With PBEsol, we obtain for the band of the Si-O stretch of O bonded to Ge and Si (mixed with the Ge-O stretch of O bonded to Ge and Si; one mode per cell) at the reacting site after the step Ge-O-H* + HfCl4 → Ge-O-HfCl3* + HCl (earlier: GeCl4 binds at O-H and loses Cl as HCl, then H2O replaces the grafted group's Cl with OH, releasing HCl (three times)) on (101) surface of α-cristobalite SiO2 with 4.9 Q³ silanols/nm² (1.6 nm² supercell) (remark: such values missed their lab check in r2SCAN+rVV10; the product may have lower forms) a harmonic wavenumber of 995 cm-1.